First-principles data

- Tl2Se3Cl2 (C2): r2SCAN+rVV10 shear modulus G 8.8 GPa, E-modulus 22.8 GPa
- LiScAu2Sb2 (P-4m2): r2SCAN+rVV10 average volume per atom 21.8 Å^3/atom